germanium, hydrogen–hydrogen defect pair (H_i–H_i), at the measured lattice, charge 0, Cs symmetry, local vibrational mode: the 2nd highest of 4, mainly a rattling of the whole H2 molecule; r²SCAN (remark: the cell may be too small; less sure, as it changed much in a smaller cell); Δω_harm (H → D at both defect H atoms): -203.0 1/cm; ratio of harmonic wavenumbers before and after replacing both H atoms in the defect with deuterium: 1.406
(0001) face of 4H-SiC with each surface silicon capped by a single hydrogen atom, band of the bend of SiH bonded to three C (8 modes per cell) at the reacting site before the step Si-H* + SiMe3(NMe2) → Si-SiMe3* + HNMe2, cell covering 1.0 square nanometres; r2SCAN+rVV10; lowest harmonic normal-mode frequency within the band: 776 1/cm; highest harmonic normal-mode frequency within the band: 808 1/cm
a-InGaZnO4 (cooling rate 270 K/ps), O atom (bonded to 2 In, 1 Ga and 1 Zn; 3.55 Å from the defect) at interstitial H (charge +1; as a hydroxyl; nearest metals Zn at 2.5 Å, Zn at 2.5 Å, In at 2.7 Å, Ga at 3.0 Å and Ga at 3.0 Å); r²SCAN (remark: not checked against measurements; a learned potential made the glass; without the cell's charged background, about 0.2 eV higher per unit of positive charge; with the core hole its sign may differ); ΔEB(O 1s, initial state) with respect to the pristine-film O average: -0.19 eV; initial-state O 1s core-level shift (CLS) from the same atom's binding energy in the pristine structure: 0.47 eV
CuAuSn [I4/mmm]; RPBE (remark: not checked against measurements); Sharvin conductance per unit area through the (001) plane: 0.569 ×10¹⁵ S/m²; Sharvin conductance per unit area through the (100) plane: 0.727 ×10¹⁵ S/m²; Sharvin conductance per unit area through the (110) plane: 0.707 ×10¹⁵ S/m²; Sharvin conductance per unit area through the (101) plane: 0.731 ×10¹⁵ S/m²; Sharvin conductance per unit area through the (111) plane: 0.712 ×10¹⁵ S/m²; ballistic conductance per area, mean over all planes: 0.682 ×10¹⁵ S/m²